Computed values

| Formula | Symmetry | Theory | Remark | net magnetization [μB/atom] |
|---|---|---|---|---|
| In2GeS4 | Imma | r²SCAN+rVV10 | - | 0.0 |
| SbAsTeSe2 | P2_1/c | HSE06+D3 | - | 0.0 |
| Hf3Mo2Si4 | P212121 | r2SCAN | - | 0.0 |
| Si2(CN2)N2 | P4_2/m | r2SCAN | - | 0.0 |
| ordered Mg0.75Zn0.25O | P6_3/mmc | HSE06 | - | 0.0 |
| Sb2(SeO6)(SO4)2 | R-3 | r²SCAN+rVV10 | - | 0.0 |
| BaZrSe3 | Pnma | r²SCAN+rVV10 | - | 0.0 |
| Na4Li3Ba8AgTe8F8 | P-42m | r²SCAN+rVV10 | - | 0.0 |
| Sc2Ru3RhAl4 | P3m1 | r2SCAN | - | 0.0 |
| Cs2Ge2SiO7 | C2/c | r²SCAN+rVV10 | - | 0.0 |
| Ti5C4As | P6_3/mmc | r2SCAN | - | 0.0 |
| La3BiSe3 | P2_13 | r2SCAN | - | 0.0 |
| ScHf2Pb2N2 | P2/m | r2SCAN | - | 0.0 |
| PbPtCl4 | Cmc21 | HSE06 | - | 0.0 |
| In2GaN3 | Pna2_1 | r2SCAN | - | 0.0 |
| Ti7C6Te | P6_3/mmc | PBEsol | - | 0.0 |
| Ni2GaGe2 | P-3m1 | r2SCAN | - | 0.0 |
| BiCu16Zn7AlGe7S32 | P-42m | B3LYP | - | 0.0 |
| K2LaSb3O10 | Pnn2 | r2SCAN | - | 0.0 |
| Cs2CuTaSe4 | Fddd | r²SCAN+rVV10 | - | 0.0 |
| CaY7Si8Te24 | R3 | r²SCAN+rVV10 | the magnetic order is undecided | 0.0 |
| Cr2Mo3O12 | R-3 | r²SCAN+U | - | 0.0 |
| Ga3SbS6 | R3 | r²SCAN+rVV10 | - | 0.0 |
| CaLa3Ni4 | P3m1 | r2SCAN | the magnetic order is undecided | 0.1 |
| K2PdS | P6_3/mmc | r2SCAN | - | 0.0 |
| HfNi5 | P6/mmm | r2SCAN | - | 0.3 |
| KLi3TiO4 | P-1 | r²SCAN+rVV10 | - | 0.0 |
| Hg3GaAsTeF4 | P3m1 | r²SCAN+rVV10 | - | 0.0 |
| V3GaC | Cmcm | r2SCAN | - | 0.0 |
| Co2SnGe | P21/c | r2SCAN | - | 0.0 |
| LiTi3CN3 | Pmmm | r2SCAN | - | 0.0 |
| Ag2MgGeS4 | I-4 | r2SCAN | - | 0.0 |